Simulation summary

compound  space group  functional  result
Co3Ir  Pmmn  r2SCAN meta-GGA  bare intraband plasma frequency ħω_p 5.33 eV; smallest principal value of unscreened ħω_p 4.91 eV; plasmonic FOM (−Re ε/Im ε) at 633 nm 0.07; solar-weighted absorptance of an optically thick sample 34 %; visible light transmission (VLT) through a 10 nm film 10 %; hyperbolic bandwidth 0.00 eV
Bi2CuF11  P-1  r2SCAN+U  Bader volume averaged over Bi sites 13.0 Å^3; Bader volume averaged over Cu sites 8.8 Å^3; Bader volume averaged over F sites 14.9 Å^3